First-principles data

## Cl-doped cubic ZnS (F-43m) with 3.12% of the S sites substituted (8.0×10²⁰ cm⁻³), periodically repeated neutral dopants, lattice constants fixed at the undoped r2SCAN values, no SOC
TASK on r2SCAN geometries results
remark: not checked against measurements
shift of the valence band edge on doping (aligned at the host's cores): -0.065 eV
spectral weight kept by the valence band edge: 97 %
share of the valence band edge on Cl: 0.6 %
shift of the conduction band edge on doping (aligned at the host's cores): -0.125 eV
spectral weight kept by the conduction band edge: 98 %
share of the conduction band edge on Cl: 1.7 %

## Si (Fd-3m) with O on 3.12% of the Si sites (1.5×10²¹ cm⁻³), periodic array of neutral dopants, at the undoped r2SCAN lattice, site symmetry mm2, no spin-orbit coupling
r²SCAN results
remark: not checked against measurements; the host is distorted throughout the cell
shift of the valence band edge on doping (aligned at the host's cores): -0.142 eV
spectral weight kept by the valence band edge: 68 %
share of the valence band edge on O: 1.9 %
shift of the conduction band edge on doping (aligned at the host's cores): 0.040 eV
spectral weight kept by the conduction band edge: 89 %
share of the conduction band edge on O: 1.7 %

## MgZnO<sub>2</sub>:Ga (space group Pmc2₁) with Ga substituting 6.25% of Zn, [Ga_Zn] = 1.3×10²¹ cm⁻³, ordered alloy, periodic dopants in charge state q = 0, undoped lattice parameters from r2SCAN, w/o SOC
LAK on r2SCAN geometries results
remark: not checked against measurements
shift of the valence band edge on doping (aligned at the host's cores): -0.038 eV
spectral weight kept by the valence band edge: 91 %
share of the valence band edge on Ga: 0.0 %
shift of the conduction band edge on doping (aligned at the host's cores): -0.108 eV
spectral weight kept by the conduction band edge: 99 %
share of the conduction band edge on Ga: 4.0 %

## GaP (F-43m) at a substitutional C doping level of 3.9×10²⁰ cm⁻³ (P-site dopant fraction x = 1.56%), periodically repeated neutral dopants, lattice constants fixed at the undoped r2SCAN values, no SOC
TASK on r2SCAN geometries results
remark: not checked against measurements
shift of the valence band edge on doping (aligned at the host's cores): 0.031 eV
spectral weight kept by the valence band edge: 99 %
share of the valence band edge on C: 1.4 %
shift of the conduction band edge on doping (aligned at the host's cores): 0.028 eV
spectral weight kept by the conduction band edge: 99 %
share of the conduction band edge on C: 0.2 %

## GaAlAs2 (P-4m2) with Zn on 12.5% of the Al sites (1.4×10²¹ cm⁻³), ordered alloy, periodic array of neutral dopants, at the undoped r2SCAN lattice, no spin-orbit coupling
r²SCAN results
remark: not checked against measurements
shift of the valence band edge on doping (aligned at the host's cores): 0.163 eV
spectral weight kept by the valence band edge: 94 %
share of the valence band edge on Zn: 3.7 %
shift of the conduction band edge on doping (aligned at the host's cores): 0.079 eV
spectral weight kept by the conduction band edge: 99 %
share of the conduction band edge on Zn: 0.6 %

## Fd-3m Si with [S_Si] = 1.5×10²¹ cm⁻³ (3.12% of lattice sites), periodically repeated neutral dopants, lattice constants fixed at the undoped r2SCAN values, no SOC
r²SCAN results
remark: not checked against measurements; its carriers are neither clearly free nor bound
shift of the valence band edge on doping (aligned at the host's cores): -0.188 eV
spectral weight kept by the valence band edge: 91 %
share of the valence band edge on S: 3.1 %

## 4H-SiC (P63mc) with Tl on 6.25% of the C sites (3.0×10²¹ cm⁻³), periodic array of neutral dopants, site beside 4 Si (hexagonal), at the undoped r2SCAN lattice, site symmetry 3m, no spin-orbit coupling
r²SCAN results
remark: not checked against measurements; the structure may be peculiar to so small a cell; another form is close in energy, and other methods may prefer it
shift of the valence band edge on doping (aligned at the host's cores): -0.309 eV
spectral weight kept by the valence band edge: 71 %
share of the valence band edge on Tl: 0.3 %

## InAlP<sub>2</sub> (P-4m2) with 1.56% of the P sites occupied by Ge (3.4×10²⁰ cm⁻³), ordered alloy, periodic dopants in charge state q = 0, undoped lattice parameters from r2SCAN, w/o SOC
TASK on r2SCAN geometries results
remark: not checked against measurements
shift of the valence band edge on doping (aligned at the host's cores): 0.060 eV
spectral weight kept by the valence band edge: 78 %
share of the valence band edge on Ge: 8.0 %
spin splitting of the valence band edge (minority minus majority): -0.088 eV
shift of the conduction band edge on doping (aligned at the host's cores): 0.008 eV
spectral weight kept by the conduction band edge: 99 %

## ZnO:Mn (P6_3mc, N_Mn = 5.9×10²⁰ cm⁻³, substitutional on 1.39% of the Zn sublattice), periodically repeated neutral dopants, lattice constants fixed at the undoped r2SCAN values, no SOC
LAK on r2SCAN geometries results
remark: not checked against measurements
shift of the valence band edge on doping (aligned at the host's cores): -0.031 eV
spectral weight kept by the valence band edge: 90 %
share of the valence band edge on Mn: 0.9 %
spin splitting of the valence band edge (minority minus majority): 0.029 eV
shift of the conduction band edge on doping (aligned at the host's cores): 0.017 eV
spectral weight kept by the conduction band edge: 100 %

## InN (P63mc) with C on 6.25% of the In sites (2.0×10²¹ cm⁻³), periodic array of neutral dopants, at the undoped r2SCAN lattice, site symmetry m, no spin-orbit coupling
HSE06 on r2SCAN geometries results
remark: not checked against measurements; the host is distorted throughout the cell; its carriers are neither clearly free nor bound
shift of the valence band edge on doping (aligned at the host's cores): -0.022 eV
spectral weight kept by the valence band edge: 58 %
share of the valence band edge on C: 0.2 %

## MgZnO<sub>2</sub>:Mo (space group Pmc2₁) with Mo substituting 12.5% of Mg, [Mo_Mg] = 2.6×10²¹ cm⁻³, ordered alloy, periodic array of neutral dopants, at the undoped r2SCAN lattice, site symmetry 1, no spin-orbit coupling
r²SCAN results
remark: not checked against measurements; the host is distorted throughout the cell; another form is close in energy, and other methods may prefer it
shift of the valence band edge on doping (aligned at the host's cores): -0.086 eV
spectral weight kept by the valence band edge: 71 %
share of the valence band edge on Mo: 0.5 %
spin splitting of the valence band edge (minority minus majority): 0.021 eV

## Sn-substituted AlN (P63mc, Al-site dopant fraction 2.78%, dopant concentration 1.3×10²¹ cm⁻³), periodically repeated neutral dopants, lattice constants fixed at the undoped r2SCAN values, no SOC
r²SCAN results
remark: not checked against measurements
shift of the valence band edge on doping (aligned at the host's cores): -0.012 eV
spectral weight kept by the valence band edge: 92 %
share of the valence band edge on Sn: 1.2 %
spin splitting of the valence band edge (minority minus majority): 0.042 eV

## S-substituted AlN (P63mc, N-site dopant fraction 6.25%, dopant concentration 3.0×10²¹ cm⁻³), periodically repeated neutral dopants, lattice constants fixed at the undoped r2SCAN values, no SOC
LAK on r2SCAN geometries results
remark: not checked against measurements
shift of the valence band edge on doping (aligned at the host's cores): -0.066 eV
spectral weight kept by the valence band edge: 96 %
share of the valence band edge on S: 6.1 %
spin splitting of the valence band edge (minority minus majority): 0.026 eV
shift of the conduction band edge on doping (aligned at the host's cores): -0.060 eV
spectral weight kept by the conduction band edge: 51 %

## GaP (F-43m) at a substitutional C doping level of 7.7×10²⁰ cm⁻³ (Ga-site dopant fraction x = 3.12%), periodically repeated neutral dopants, lattice constants fixed at the undoped r2SCAN values, no SOC
r²SCAN results
remark: not checked against measurements
shift of the valence band edge on doping (aligned at the host's cores): -0.026 eV
spectral weight kept by the valence band edge: 96 %
share of the valence band edge on C: 0.4 %
shift of the conduction band edge on doping (aligned at the host's cores): -0.085 eV
spectral weight kept by the conduction band edge: 52 %
share of the conduction band edge on C: 5.7 %

## Cl-doped wurtzite CdS (P6₃mc) with Cl on 2.78% of the S sites (5.5×10²⁰ cm⁻³), neutral dopants in a periodic supercell, lattice constants fixed at the undoped r2SCAN+rVV10 values, without SOC
r²SCAN results
remark: not checked against measurements
shift of the valence band edge on doping (aligned at the host's cores): -0.030 eV
spectral weight kept by the valence band edge: 94 %
share of the valence band edge on Cl: 0.2 %
shift of the conduction band edge on doping (aligned at the host's cores): -0.064 eV
spectral weight kept by the conduction band edge: 99 %
share of the conduction band edge on Cl: 0.9 %

## Zn2SnO4 (P4122) with F on 1.56% of the O sites (7.7×10²⁰ cm⁻³), periodic array of neutral dopants, site beside 3 Zn and 1 Sn, at the undoped r2SCAN lattice, site symmetry 1, no spin-orbit coupling
LAK on r2SCAN geometries results
remark: not checked against measurements; another form is close in energy, and other methods may prefer it
shift of the valence band edge on doping (aligned at the host's cores): -0.018 eV
spectral weight kept by the valence band edge: 95 %
share of the valence band edge on F: 0.0 %
shift of the conduction band edge on doping (aligned at the host's cores): -0.067 eV
spectral weight kept by the conduction band edge: 99 %
share of the conduction band edge on F: 0.4 %